First-principles data

Task: estimate the r2SCAN+rVV10 with PBEsol's Born charges and ε∞ result for Ruddlesden-Popper Ca2TiO4 (stress-free, space group Pbca, the ideal Ruddlesden-Popper cell's axes a ≤ b, single domain at 0 K and fixed strain) (remark: this method missed its lab check).
Answer: lowest eigenvalue of ε(0) 18.1, middle eigenvalue of the static dielectric tensor 61.6 and highest principal value of the static permittivity tensor 85.3

Q: What does GGA-PBEsol give for rutile TiO$_{2}$ with 2 Ti replaced by Al and 1 oxygen vacancy in a supercell of 16 formula units (lowest arrangement found, (110) film at -1% biaxial strain, space group Fmm2, the ideal rutile cell's axes a ≤ b, single domain at 0 K and fixed strain) (remark: the same calculation in r2SCAN+rVV10 missed its lab check; the rutile cell can't hold a distortion that may lower it; functionals disagree on how polar it is; for one orientation of the dopants; the cell is polar, so this may be a frozen ferroelectric's response; undoped rutile TiO2 comes out much too soft)?
A: The lowest eigenvalue of ε(0) is 48.5, the middle eigenvalue of the static dielectric tensor is 80.6 and the highest principal value of the static permittivity tensor is 365.

Task: estimate the GGA-PBEsol result for perovskite-phase LaAlO$_{3}$ (stress-free, space group Imma, pseudocubic axes a ≤ b ≤ c, single domain at 0 K and fixed strain).
Answer: lowest eigenvalue of ε(0) 25.1, middle eigenvalue of the static dielectric tensor 26.1 and highest principal value of the static permittivity tensor 29.0

Task: estimate the r2SCAN+rVV10 with PBEsol's Born charges and ε∞ result for anatase TiO2 with 1 P for Ti and 1 N for O in 8 formula units (lowest arrangement found, stress-free, space group P1, the ideal anatase cell's axes a ≤ b, single domain at 0 K and fixed strain) (remark: this method missed its lab check; the cell is polar, so this may be a frozen ferroelectric's response).
Answer: lowest eigenvalue of ε(0) 21.5, middle eigenvalue of the static dielectric tensor 45.0 and highest principal value of the static permittivity tensor 54.1

Q: What does r2SCAN+rVV10 with PBEsol's Born charges and ε∞ give for perovskite PbTiO3 ((001) film at 0% biaxial strain, space group Amm2, pseudocubic axes a ≤ b, single domain at 0 K and fixed strain) (remark: this method missed its lab check; functionals disagree over twofold along one direction; the cell is polar, so this may be a frozen ferroelectric's response)?
A: The lowest eigenvalue of ε(0) is 34.7, the middle eigenvalue of the static dielectric tensor is 398 and the highest principal value of the static permittivity tensor is 570.

Q: What does LDA give for perovskite SrTiO3 with 1 Mg for Ti and 2 Ta for Ti in 8 formula units (lowest arrangement found, stress-free, space group P4, pseudocubic axes a ≤ b ≤ c, single domain at 0 K and fixed strain) (remark: the same calculation in r2SCAN+rVV10 missed its lab check; the cell is polar, so this may be a frozen ferroelectric's response; omits the quantum motion that keeps real SrTiO3 non-polar)?
A: The lowest eigenvalue of ε(0) is 53.7, the middle eigenvalue of the static dielectric tensor is 277 and the highest principal value of the static permittivity tensor is 277.

Task: estimate the r2SCAN+rVV10 with PBEsol's Born charges and ε∞ result for rutile-structured TiO$_{2}$ with Ti-site Sn substitution (1 in 8 f.u.) ((110) film at +2% biaxial strain, space group Cm, the ideal rutile cell's axes a ≤ b, single domain at 0 K and fixed strain) (remark: this method missed its lab check; the cell is polar, so this may be a frozen ferroelectric's response; undoped rutile TiO2 comes out much too soft).
Answer: lowest eigenvalue of ε(0) 93.5, middle eigenvalue of the static dielectric tensor 135 and highest principal value of the static permittivity tensor 490

Q: What does GGA-PBEsol give for anatase TiO2 with 2 Lu for Ti and 1 O vacancy in 16 formula units (lowest arrangement found, stress-free, space group P1, the ideal anatase cell's axes a ≤ b, single domain at 0 K and fixed strain) (remark: the same calculation in r2SCAN+rVV10 missed its lab check; functionals disagree on whether it's polar; the cell is polar, so this may be a frozen ferroelectric's response)?
A: The lowest eigenvalue of ε(0) is 24.1, the middle eigenvalue of the static dielectric tensor is 53.1 and the highest principal value of the static permittivity tensor is 69.5.

Task: estimate the GGA-PBEsol result for rutile TiO2 ((101) film strained 50% of the way to the lattice of RuO2, space group P21/c, the ideal rutile cell's axes, single domain at 0 K and fixed strain) (remark: the same calculation in r2SCAN+rVV10 missed its lab check; functionals disagree over twofold along one direction; undoped rutile TiO2 comes out much too soft).
Answer: lowest eigenvalue of ε(0) 265, middle eigenvalue of the static dielectric tensor 345 and highest principal value of the static permittivity tensor 810

Q: What does GGA-PBEsol give for rutile-type TiO$_{2}$ ((101) film strained 50% of the way to the lattice of MoO2, space group P1, the ideal rutile cell's axes, single domain at 0 K and fixed strain) (remark: the same calculation in r2SCAN+rVV10 missed its lab check; undoped rutile TiO2 comes out much too soft)?
A: The lowest eigenvalue of ε(0) is 129, the middle eigenvalue of the static dielectric tensor is 168 and the highest principal value of the static permittivity tensor is 461.

Task: estimate the r2SCAN+rVV10 with PBEsol's Born charges and ε∞ result for SrTiO$_{3}$ (perovskite, 8 f.u. cell, 1 La in place of Sr, 1 N in place of O) (lowest-energy config. found, stress = 0, SG P1, pseudocubic a ≤ b ≤ c, single domain, 0 K, const. strain) (remark: this method missed its lab check; a very soft mode makes the permittivity uncertain along one axis; functionals disagree on whether it's polar; the cell is polar, so this may be a frozen ferroelectric's response; omits the quantum motion that keeps real SrTiO3 non-polar).
Answer: lowest eigenvalue of ε(0) 266, middle eigenvalue of the static dielectric tensor 310 and highest principal value of the static permittivity tensor 463

Task: estimate the r2SCAN+rVV10 with PBEsol's Born charges and ε∞ result for perovskite-type SrTiO$_{3}$ in which zirconium replaces 1 of the titanium atoms in 4 formula units (pseudomorphic (110) film on SrRuO$_{3}$, P1 structure, pseudocubic setting a ≤ b, monodomain, 0 K, strain held fixed) (remark: this method missed its lab check; a very soft mode makes the permittivity uncertain normal to the film; for one orientation of the dopants; the cell is polar, so this may be a frozen ferroelectric's response; omits the quantum motion that keeps real SrTiO3 non-polar).
Answer: lowest eigenvalue of ε(0) 77.6, middle eigenvalue of the static dielectric tensor 84.2 and highest principal value of the static permittivity tensor 136

Task: estimate the GGA-PBEsol result for a perovskite SrTiO$_{3}$/CaTiO$_{3}$ (111) superlattice (1 and 1 cation planes in turn, stress-free, space group Pmn21, pseudocubic axes a ≤ b ≤ c, single domain at 0 K and fixed strain) (remark: the same calculation in r2SCAN+rVV10 missed its lab check; a very soft mode makes the permittivity uncertain normal to the layers; functionals disagree over twofold along one direction; the cell is polar, so this may be a frozen ferroelectric's response; omits the quantum motion that keeps real SrTiO3 non-polar).
Answer: lowest eigenvalue of ε(0) 122, middle eigenvalue of the static dielectric tensor 303 and highest principal value of the static permittivity tensor 1590

Q: What does GGA-PBEsol give for perovskite SrTiO3 with 2 Sc for Ti and 1 O vacancy in 8 formula units (lowest arrangement found, stress-free, space group P1, pseudocubic axes a ≤ b ≤ c, single domain at 0 K and fixed strain) (remark: the same calculation in r2SCAN+rVV10 missed its lab check; a very soft mode makes the permittivity uncertain along one axis; the cell is polar, so this may be a frozen ferroelectric's response; omits the quantum motion that keeps real SrTiO3 non-polar)?
A: The lowest eigenvalue of ε(0) is 64.1, the middle eigenvalue of the static dielectric tensor is 117 and the highest principal value of the static permittivity tensor is 183.

Task: estimate the GGA-PBEsol result for rutile TiO2 with 1 Zr for Ti in 8 formula units ((110) film clamped to the lattice of SnO2, space group P1, the ideal rutile cell's axes a ≤ b, single domain at 0 K and fixed strain) (remark: the same calculation in r2SCAN+rVV10 missed its lab check; functionals give different space groups; for one orientation of the dopants; the cell is polar, so this may be a frozen ferroelectric's response; undoped rutile TiO2 comes out much too soft).
Answer: lowest eigenvalue of ε(0) 57.7, middle eigenvalue of the static dielectric tensor 80.9 and highest principal value of the static permittivity tensor 227

Task: estimate the r2SCAN+rVV10 with PBEsol's Born charges and ε∞ result for rutile TiO2 with 1 Al for Ti and 1 F for O in 8 formula units (lowest arrangement found, (110) film at 0% biaxial strain, space group Cm, the ideal rutile cell's axes a ≤ b, single domain at 0 K and fixed strain) (remark: this method missed its lab check; the cell is polar, so this may be a frozen ferroelectric's response; undoped rutile TiO2 comes out much too soft).
Answer: lowest eigenvalue of ε(0) 71.1, middle eigenvalue of the static dielectric tensor 79.5 and highest principal value of the static permittivity tensor 121